Ga5AlN4P2 (space group P3m1, No. 156), neutral Al on the Ga site (site 4 of 5), 36-atom supercell, elemental reference states
functional: MACE-MPA-0 (machine-learned potential)
E_f: -1.91 eV

InGa2As3 (space group P3m1, No. 156), (11-20) facet, film 4.1 angstroms in thickness
functional: optB88-vdW
calculated direct gap Eg,dir: 1.840 eV

gallium (space group R-3m, No. 166), (0001) facet, film 12.3 angstroms in thickness
functional: DFT-r2SCAN
vacuum work function: 4.60 eV
measured: Ga (Cmce): work function = 4.12 eV (photoelectric)

gamma-tin(II) fluoride, (001) facet, film 8.2 angstroms in thickness
functional: DFT-HSE06
IP: 6.41 eV

LiPd2Cu (space group Fm-3m, No. 225), (110) facet, film 10.6 angstroms in thickness
functional: DFT-PBE
remark: doubtful
density of electronic states g(E) within roughly 0.2 eV on either side of the Fermi level: 0.534 states/eV per atom

MgVF5 (space group C2/c, No. 15)
functional: DFT-r2SCAN
mean interatomic distance between magnesium and its 5 nearest neighbouring atoms: 1.970 angstrom

B27 titanium monosilicide, (001) facet, film 7.5 angstroms in thickness
functional: AM05
density of electronic states g(E) within roughly 0.2 eV on either side of the Fermi level: 1.053 states/eV per atom

magnesium metasilicate (space group C2/m, No. 12), Ga substituting for Mg, substitution level 1/6
functional: DFT (LDA)
remark: doubtful
cell spin magnetic moment: 0.027 Bohr magnetons
max. atomic spin moment ms: 0.009 Bohr magnetons

SrZrN2 (space group R-3m), neutral Zr vacancy, 28-atom cell
functional: DFT (LDA)
remark: doubtful: the moment doesn't fit the electron count, so bands are partly filled on this k-mesh
cell spin magnetic moment: 3.318 Bohr magnetons
max. atomic spin moment ms: 0.296 Bohr magnetons

ScInYGaN4 (space group P2/m, No. 10), neutral vacancy on the Y sublattice, 32-atom supercell, elemental reference states
functional: PET-OMat-S (machine-learned potential)
E_f: 7.58 eV

Hf2ZrC2N (space group P2/m)
functional: DFT-PBEsol
volume per atom: 12.1 Å3/atom

face-centered tetragonal indium, (001) facet, film 11.6 angstroms in thickness
functional: DFT-PBE
vacuum work function: 3.94 eV
measured: In (tetragonal, I4/mmm): work function = 4.12 eV